HSE06 gives the N_O–Ti_Hf pair in m-hafnium oxide (charge +2, spin 1/2, on the O site with 3 Hf at a mean 2.08 Å, about C1 symmetry, nucleus: O with 3 Hf at 2.04 to 2.12 Å, 2.8 Å from the atom with the most spin) a l = 1 component of the spin population in the atom's PAW sphere of 0.014 electrons.

HSE06 gives Tc_Zr in m-zirconia (charge -1, spin 1, about C1 symmetry, nucleus: O with 3 Zr at 2.13 to 2.25 Å and 1 Tc at 2.22 Å, 2.22 Å from the atom with the most spin) a l = 1 component of the spin population in the atom's PAW sphere of 0.010 electrons.